- V-Al compound V2Al in Cmcm, P = 9 GPa: PBEsol average volume per atom 13.0 A^3/atom
- Cr-Ni compound CrNi4 in I4/m, in the unit cell of MoNi4: BEEF-vdW DOS within ~0.2 eV of E_F 1.489 states/eV per atom
- Al4GeO8 in C2/m, +1% uniaxial deformation along [100]: PBEsol strain energy per atom 0.486 meV/atom, axial stress under uniaxial loading (tensile positive) 1.581 GPa
- Ca2ThS4 (calcium thorium sulfide) in Cmmm: LDA mean high-frequency relative permittivity 5.063, mean long-wavelength refractive index 2.250
- B2PAs in P-4m2, P = 16 GPa: GFN1-xTB (tight binding) average volume per atom 11.5 A^3/atom
- BeCu2PbTe4 (beryllium copper lead telluride) in I-4: PET-OMat-S (machine-learned potential) minimum optical phonon frequency ω_min at the Γ point (imaginary modes negative) 46.47 1/cm
- Al2Se2Te in Immm: vdW-DF3-opt2 (remark: doubtful) DOS within ~0.2 eV of E_F 0.365 states/eV per atom
- MoCo in P4/mmm, +1% biaxial strain in the (001) plane: PBEsol (remark: without LO-TO splitting) highest Γ-point phonon frequency 233 1/cm
- Tl3TeBr in C2/m: r2SCAN+rVV10 (remark: without LO-TO splitting) highest Γ-point phonon frequency 109 1/cm
- TlIn3H4Se4 in P1: PBEsol electron band mass 0.22 m_0
- Y-Ag-Au-In compound Y6AgAu3In2 in I4mm: SevenNet-0 (machine-learned potential) polycrystalline transverse sound velocity 1.260 km/s, θ_D from elastic constants 145.6 K
- ZrMnFeP2 (zirconium manganese iron phosphide) in F222: HSE06 calculated energy band gap 0.00 eV
- fcc Ca, +3% uniaxial deformation along [111]: r2SCAN intrinsic resistivity at 300 K 5.7 μΩ cm [experimental value: unstrained Ca (Fm-3m): resistivity = 3.45 μΩ cm (given as electrical conductivity)]
- Bi4Sb2S3 in P-3m1: LDA (remark: doubtful: it includes the strain energy of another functional's geometry) formation energy -0.17 eV per atom
- BaSr2O3 in Cmcm: r2SCAN average volume per atom 18.1 A^3/atom
- MgTi5 in P-6m2: PBEsol+DMFT highest long-lived on-site d-electron moment in the paramagnetic (PM) phase 0.188 μ_B, maximum short-time (τ = 0) d-shell moment 1.722 μ_B, quasiparticle mass enhancement 1/Z 1.208